{"compound": "α-cristobalite SiO2(101) surface with 4.9 single silanol groups per nm²", "system": "C atom (in C4H10Al; bonded to 3 H and C; 2.7 Å above the adsorbate-free surface's top heavy atom) of the adsorbed product of the step O-H* + AlEt3 → O-AlEt2* + C2H6, surface concentration Γ = 0.61 nm⁻²", "method": "r²SCAN ΔSCF on r²SCAN+rVV10 geometries", "remark": "not checked against measurements; the product may have lower forms", "ΔE_B(C 1s) relative to C bound to 3 H and C in the free Al(C2H5)3 molecule [eV]": -0.44, "initial-state part of the C 1s shift (relative to C bonded to 3 H and C in gaseous AlEt3) [eV]": 0.13, "final-state (screening) part of the C 1s shift (relative to C bonded to 3 H and C in gaseous AlEt3) [eV]": -0.57}
{"compound": "TaN(100) (cubic, clean, distorted)", "system": "C atom (bonded to 2 C and O, and to Ta of the surface) of intact adsorbed hexafluoroacetylacetone (enol), surface concentration Γ = 0.65 nm⁻²", "method": "PBEsol ΔSCF on r²SCAN+rVV10 geometries", "remark": "not checked against measurements; the thin slab distorts; the surface is metastable, as it has a lower form; the slab is probably too thin, so it may be 0.4 eV off", "core-level C 1s binding-energy shift (relative to C bonded to O and 2 C in gaseous Hhfac, 1.31, 1.36 and 1.52 Å from its heavy neighbours, after adding the adsorbate-free surface's work function) [eV]": -4.38}
{"compound": "clean surface of InGaZnO4 in the amorphous phase", "system": "C atom (bonded to 2 H, C and Al; C-C 1.54 Å, C-Al 1.95 Å) of intact adsorbed AlEt3, surface concentration Γ = 0.86 nm⁻²", "method": "r²SCAN ΔSCF on r²SCAN+rVV10 geometries", "remark": "not checked against measurements; one small patch, and a learned potential made the glass; at best metastable, as a reacted form is lower", "ΔE_B(C 1s) with C bonded to 2 H, C and Al in gas-phase AlEt3 as zero [eV]": -0.48, "initial-state part of the C 1s shift (relative to C bonded to 2 H, C and Al in gaseous AlEt3) [eV]": 0.47, "final-state (screening) part of the C 1s shift (relative to C bonded to 2 H, C and Al in gaseous AlEt3) [eV]": -0.95}
{"compound": "hydroxylated monoclinic ZrO2(-111) surface (4.5 bridging OH/nm²)", "system": "C atom (in C9H17N2O3Zr; bonded to 3 H and N; one of 4 alike) of the adsorbed product of the step O-Zr(C5H5)(NMe2)2* + O3 → O-Zr(NMe2)2(C5H5O3)* (earlier: ZrCp(NMe2)3 binds at O-H and loses NMe2 as HNMe2), surface concentration Γ = 0.75 nm⁻²", "method": "HSE06 ΔSCF on r²SCAN+rVV10 geometries", "remark": "not checked against measurements; the product may have lower forms", "C 1s BE shift vs. C bonded to 3 H and N in ZrCp(NMe2)3(g) [eV]": -0.86}
{"compound": "(0001)-oriented β-Si3N4 with surface concentrations of 6.0 × 10¹⁴ NH2/cm² and 6.0 × 10¹⁴ NH/cm²", "system": "C atom (in C10H24N3W; bonded to 3 H and C; one of 6 alike) of the adsorbed product of the step N-H* + W(NtBu)2(NMe2)2 → N-W(NtBu)2(NMe2)* + HNMe2, surface concentration Γ = 0.67 nm⁻²", "method": "r²SCAN ΔSCF on r²SCAN+rVV10 geometries", "remark": "not checked against measurements; the product may have lower forms", "core-level C 1s binding-energy shift (relative to C bonded to 3 H and C in gaseous W(NtBu)2(NMe2)2) [eV]": -0.83, "initial-state part of the C 1s shift (relative to C bonded to 3 H and C in gaseous W(NtBu)2(NMe2)2) [eV]": -0.16, "final-state (screening) part of the C 1s shift (relative to C bonded to 3 H and C in gaseous W(NtBu)2(NMe2)2) [eV]": -0.67}
{"compound": "(100)-oriented Si0.5Ge0.5 with a bare surface (tilted dimers, p(2×2) superstructure)", "system": "C atom (in C3H9Si; bonded to 3 H and Si; one of 3 alike) of reacted SiMe3Cl (split into C3H9Si (on Ge) and Cl (on Si)), surface concentration Γ = 0.82 nm⁻²", "method": "HSE06 ΔSCF on r²SCAN+rVV10 geometries", "remark": "not checked against measurements; one random arrangement of the alloy; other products may be lower", "shift of the carbon 1s binding energy from that of carbon bonded to 3 H and one Si in trimethylsilyl chloride vapour [eV]": -1.22}
{"compound": "silicon (100) surface in the 2×1 reconstruction with one hydrogen atom bonded to each dimer atom", "system": "C atom (in C2H6Al; bonded to 3 H and Al; one of 2 alike) of the adsorbed product of the step Si-H* + AlMe3 → Si-AlMe2* + CH4, surface concentration Γ = 0.85 nm⁻²", "method": "r²SCAN ΔSCF on r²SCAN+rVV10 geometries", "remark": "not checked against measurements; the product may have lower forms", "ΔE_B(C 1s) relative to gaseous Me3Al (reference C bound to 3 H and Al) [eV]": -0.93, "C 1s core-level shift in the initial-state approximation, referenced to C bonded to 3 H and Al in gaseous Al(CH3)3 [eV]": 0.52, "final-state (screening) part of the C 1s shift (relative to C bonded to 3 H and Al in gaseous AlMe3) [eV]": -1.45}
{"compound": "hydroxylated α-Al2O3(0001), with 15.3 bridging OH per nm²", "system": "C atom (in C2H5Zn; bonded to 2 H, C and Zn) of the adsorbed product of the step O-H* + ZnEt2 → O-ZnEt* + C2H6, coverage 0.73 per nm²", "method": "HSE06 ΔSCF on r²SCAN+rVV10 geometries", "remark": "not checked against measurements; the product may have lower forms", "core-level C 1s binding-energy shift (relative to C bonded to 2 H, C and Zn in gaseous ZnEt2) [eV]": -1.53}
{"compound": "Ir(111), with a quarter layer of O in fcc hollows (2×2)", "system": "C atom (in C2H5; bonded to 2 H and C, and to Ir of the surface) of reacted GaEt3 (split into C2H5Ga (on Ir and O), C2H5 (on O) and C2H5 (on Ir)), coverage 0.98 per nm²", "method": "PBEsol ΔSCF on r²SCAN+rVV10 geometries", "remark": "not checked against measurements; other products may be lower", "core-level C 1s binding-energy shift (relative to C bonded to 2 H, C and Ga in gaseous GaEt3, after adding the adsorbate-free surface's work function) [eV]": -1.01}
{"compound": "bare Mo(110) surface", "system": "C atom (bonded to 2 H and 2 C; C-C 1.52 Å) of intact adsorbed BuNH2, surface concentration Γ = 0.89 nm⁻²", "method": "PBEsol ΔSCF on r²SCAN+rVV10 geometries", "remark": "not checked against measurements; the hole is probably overscreened in this small cell", "core-level C 1s binding-energy shift (relative to C bonded to 2 H and 2 C in gaseous BuNH2, 1.52 and 1.52 Å from its heavy neighbours, after adding the adsorbate-free surface's work function) [eV]": -0.80}
{"compound": "C", "space_group": "Fd-3m", "system": "point defect Al(C), charge -1, atom: C with 3 C at 1.50 Å and 1 Al at 1.77 Å, 1.8 Å from the defect", "method": "PBEsol ΔSCF on r²SCAN geometries", "remark": "such values missed their lab check", "C 1s core-level binding energy shift from the defect-free crystal [eV]": -2.99}
{"compound": "Ru(0001)-(2×2) with 0.25 ML of O in hcp sites", "system": "C atom (bonded to 2 H, C and Ru) of intact adsorbed (2,4-dimethylpentadienyl)(ethylcyclopentadienyl)ruthenium, surface concentration Γ = 0.99 nm⁻²", "method": "RPBE ΔSCF on r²SCAN+rVV10 geometries", "remark": "not checked against measurements", "core-level C 1s binding-energy shift (relative to C bonded to 2 H, C and Ru in gaseous Ru(EtCp)(dmpd), after adding the adsorbate-free surface's work function) [eV]": -0.05}
{"compound": "hydroxylated monoclinic HfO2(-111) surface (2.3 terminal OH/nm², 2.3 bridging OH/nm²)", "system": "C atom (bonded to 2 H, C and Al, and to Hf of the surface) of intact adsorbed AlEt3, surface concentration Γ = 0.76 nm⁻²", "method": "HSE06 ΔSCF on r²SCAN+rVV10 geometries", "remark": "not checked against measurements; a bond of the surface opens", "ΔE_B(C 1s) with C bonded to 2 H, C and Al in gas-phase AlEt3 as zero [eV]": -0.68}
{"compound": "TiN(111), with a full layer of O in the places of the next N, and H on one O in three", "system": "C atom (in C4H12N, which has no bond to the surface; bonded to 2 H and 2 C; one of 2 alike) of reacted BuNH2 (turned into C4H12N (with H from the slab, with no bond to the surface)), coverage 1.08 per nm²", "method": "PBEsol ΔSCF on r²SCAN+rVV10 geometries", "remark": "not checked against measurements; an idealized termination; other products may be lower; the hole is probably overscreened in this small cell; a charge-transfer final state, so the main line may lie higher", "core-level C 1s binding-energy shift (relative to C bonded to 2 H and 2 C in gaseous BuNH2, 1.52 and 1.52 Å from its heavy neighbours, after adding the adsorbate-free surface's work function) [eV]": -0.58}
{"compound": "nitrided SiO2 on the 4H-SiC{0001} faces", "system": "C atom (bonded to 4 Si at 1.85 to 2.00 Å; 2.0 Å from the defect's centre; 1.3 Å into the 4H-SiC from the interface at the Si face (0001) of 4H-SiC) at a Si dangling bond (backed by three C) (charge -1; 0.5 Å into the 4H-SiC from the interface at the Si face (0001) of 4H-SiC) in a stack", "method": "r²SCAN ΔSCF on HSE06 geometries", "remark": "atoms' shifts narrowly missed their lab check; one small model of the interface", "ΔBE (C 1s, same atom, with defect minus without) [eV]": -0.97}
{"compound": "bare RuAl(110)", "system": "C atom (in C5MoO5; bonded to O and Mo, and to 2 Ru and Al of the surface) of reacted Mo(CO)6 (split into C5MoO5 (on Al and Ru) and CO (on Al and Ru)), coverage 1.00 per nm²", "method": "r²SCAN ΔSCF on r²SCAN+rVV10 geometries", "remark": "not checked against measurements; other products may be lower", "chemical shift ΔE_b of the C 1s photoelectron line after adding the work function of the surface without adsorbates, taking C attached to O and Mo in gas-phase Mo hexacarbonyl as zero [eV]": -3.64, "initial-state part of the C 1s shift (relative to C bonded to O and Mo in gaseous hexacarbonylmolybdenum, after adding the adsorbate-free surface's work function) [eV]": -0.56, "final-state (screening) part of the C 1s shift (relative to C bonded to O and Mo in gaseous hexacarbonylmolybdenum, after adding the adsorbate-free surface's work function) [eV]": -3.08}
{"compound": "adsorbate-free Ge(100) with buckled Ge-Ge dimers in a p(2×2) arrangement", "system": "C atom (in CH3; bonded to 3 H, and to Ge of the surface) of reacted AlMe2Cl (split into CH3AlCl (on Ge) and CH3 (on Ge)), surface concentration Γ = 0.78 nm⁻²", "method": "r²SCAN ΔSCF on r²SCAN+rVV10 geometries", "remark": "not checked against measurements; other products may be lower", "C 1s photoelectron binding-energy shift ΔE_b, taking C bonded to 3 H and Al in gaseous AlCl(CH3)2 as zero [eV]": -1.48, "initial-state part of the C 1s shift (relative to C bonded to 3 H and Al in gaseous AlMe2Cl) [eV]": 0.75, "final-state (screening) part of the C 1s shift (relative to C bonded to 3 H and Al in gaseous AlMe2Cl) [eV]": -2.23}
{"compound": "bare W(110)", "system": "C atom (bonded to 3 F and C; C-F 1.33 to 1.39 Å, C-C 1.50 Å) of intact adsorbed hexafluoroacetylacetone (enol), coverage 0.88 per nm²", "method": "RPBE ΔSCF on r²SCAN+rVV10 geometries", "remark": "not checked against measurements", "core-level C 1s binding-energy shift (relative to C bonded to 3 F and C in gaseous Hhfac, 1.34, 1.34, 1.34 and 1.52 Å from its heavy neighbours, after adding the adsorbate-free surface's work function) [eV]": -2.57}
{"compound": "clean (10-10) surface of wurtzite ZnO", "system": "C atom (in C2H6N; bonded to 3 H and N; C-N 1.42 Å) of the adsorbed product of the step Hf(NMe2)4 → Hf(NMe2)3* + NMe2*, surface concentration Γ = 0.75 nm⁻²", "method": "r²SCAN ΔSCF on r²SCAN+rVV10 geometries", "remark": "not checked against measurements; the product may have lower forms", "C 1s CLS vs. the C site with one N and 3 H as bonded neighbours in gas-phase TDMAHf [eV]": -0.65, "initial-state contribution to the C 1s core-level shift relative to C bonded to 3 H and N in gas-phase Hf(NMe2)4 [eV]": 0.75, "core-hole screening contribution to the C 1s core-level shift with respect to C bound to 3 H and N in gas-phase TDMAH [eV]": -1.40}
{"compound": "pristine C54 TiSi2(001)", "system": "C atom (bonded to 3 H and Al) of intact adsorbed AlMe2Cl, surface concentration Γ = 0.64 nm⁻²", "method": "PBEsol ΔSCF on r²SCAN+rVV10 geometries", "remark": "not checked against measurements; the thin slab distorts; the surface is metastable, as it has a lower form; at best metastable, as a reacted form is lower", "C 1s XPS chemical shift vs. gas-phase Al(CH3)2Cl (its C bonded to 3 H and Al), corrected by adding the work function of the surface without the adsorbate [eV]": -2.32}
{"compound": "bare Rh(111) surface", "system": "C atom (bonded to 2 F and C, and to Rh of the surface; one of 2 alike) of intact adsorbed hexafluorobutadiene, surface concentration Γ = 1.01 nm⁻²", "method": "r²SCAN ΔSCF on r²SCAN+rVV10 geometries", "remark": "not checked against measurements", "binding-energy shift ΔE_B of the C 1s level from that of C bound to 2 F and one C in gaseous C4F6 after addition of the adsorbate-free surface's work function φ [eV]": -3.77, "C 1s XPS shift, initial-state part (ref. C bonded to 2 F and 1 C in C4F6 gas, Φ of adsorbate-free surface added) [eV]": -0.71, "final-state effect on the carbon 1s core-level shift from carbon bonded to 2 F and another C in an isolated C4F6 molecule after vacuum-level alignment with the adsorbate-free surface's work function [eV]": -3.06}
{"compound": "bare Cu(111) surface", "system": "C atom (bonded to 3 H and Si; one of 3 alike) of intact adsorbed SiHMe3, surface concentration Γ = 1.14 nm⁻²", "method": "PBEsol ΔSCF on r²SCAN+rVV10 geometries", "remark": "not checked against measurements; the hole is probably overscreened in this small cell", "core-level C 1s binding-energy shift (relative to C bonded to 3 H and Si in gaseous SiHMe3, after adding the adsorbate-free surface's work function) [eV]": -0.51}